HSE06 hybrid DFT gives LuO(OH) (P2$_1$/c) a ΔH$_f$ of -2.70 eV per atom.
r2SCAN meta-GGA gives Ti$_4$Ni$_3$ (P6/mmm) a ΔH$_f$ of -0.32 eV per atom.
r2SCAN+rVV10 predicts that tetragonal Cs2HgPtF6 (I4/mmm) has a ΔH$_f$ of -2.12 eV per atom.
r2SCAN meta-GGA predicts that KNaO (P$\bar{4}$3m) has a ΔH$_f$ of -1.20 eV per atom.
r2SCAN+U gives AlMo$_3$O$_6$ (R$\bar{3}$) a ΔH$_f$ of -2.27 eV per atom.
r2SCAN meta-GGA gives ZrOsP (Pnma) a ΔH$_f$ of -1.03 eV per atom.
GGA-PBE predicts that Nb$_2$Os$_4$Si$_3$ (Ima2) has a ΔH$_f$ of -0.34 eV per atom.
r2SCAN meta-GGA predicts that ZrMnFe (P$\bar{3}$m1) has a ΔH$_f$ of -0.16 eV per atom.
r2SCAN meta-GGA predicts that LiCaP (F$\bar{4}$3m) has a ΔH$_f$ of -0.94 eV per atom.
r2SCAN meta-GGA gives Zn$_2$NCl (R$\bar{3}$m) a ΔH$_f$ of -0.38 eV per atom.
r2SCAN meta-GGA gives Ta$_5$B$_{12}$ (R$\bar{3}$m) (spin polarization neglected) a ΔH$_f$ of -0.71 eV per atom.
r2SCAN+U gives LiGe$_2$VO$_6$ (C2/c) a ΔH$_f$ of -2.16 eV per atom.
r2SCAN meta-GGA gives MgPtSn (F-43m) a ΔH$_f$ of -0.73 eV per atom.
r2SCAN meta-GGA predicts that NbRh (Pmma) has a ΔH$_f$ of -0.43 eV per atom.
r2SCAN meta-GGA gives YbZnGe (P6$_3$/mmc) a ΔH$_f$ of -0.65 eV per atom.
r2SCAN meta-GGA gives Cu$_4$GeO$_8$ (F$\bar{4}$3m) a ΔH$_f$ of -0.79 eV per atom.
r2SCAN+rVV10 predicts that BaPdCl$_6$ (C2/c) has a ΔH$_f$ of -1.54 eV per atom.
r2SCAN meta-GGA gives Cs$_3$LaCl$_6$ (Fm$\bar{3}$m) a ΔH$_f$ of -2.43 eV per atom.
GGA-PBE gives WFe$_2$Be (Fm$\bar{3}$m) a ΔH$_f$ of -0.11 eV per atom.
r2SCAN meta-GGA gives Fe3C-type Pd$_3$Si a ΔH$_f$ of -0.61 eV per atom. In experiments on it, the formation enthalpy is -253 kJ/mol (298 K).
r2SCAN meta-GGA predicts that Mn$_2$Ni$_2$SbAs (P$\bar{4}$m2) has a ΔH$_f$ of -0.38 eV per atom.
r2SCAN meta-GGA gives BeW$_3$N$_6$ (Pm) a ΔH$_f$ of -0.57 eV per atom.
r2SCAN meta-GGA gives EuRu$_2$Sb$_2$ (I4/mmm) a ΔH$_f$ of -0.52 eV per atom.
r2SCAN meta-GGA gives KCaH$_3$ (Pnma) a ΔH$_f$ of -0.49 eV per atom.
r2SCAN+rVV10 gives ScWI$_6$ (Fm$\bar{3}$m) a ΔH$_f$ of -0.39 eV per atom.
r2SCAN+rVV10 predicts that C$_7$P$_2$O$_3$ (P3) has a ΔH$_f$ of -0.65 eV per atom.
GGA-PBE predicts that Sr$_3$MoO$_6$ (P2$_1$/c) has a ΔH$_f$ of -2.62 eV per atom.
optB86b-vdW gives HBr phase III (Cmc21) a ΔH$_f$ of -0.20 eV per atom.
r2SCAN meta-GGA gives Ca2RhN2 (I4/mmm) a ΔH$_f$ of -0.72 eV per atom.
r2SCAN meta-GGA gives RbAuBr$_2$ (I4/mcm) a ΔH$_f$ of -1.09 eV per atom.
r2SCANh gives ZrNbO3N (P21) a ΔH$_f$ of -2.83 eV per atom.
rev-vdW-DF2 predicts that S$_2$O$_3$Cl$_4$ (P3) has a ΔH$_f$ of -0.63 eV per atom.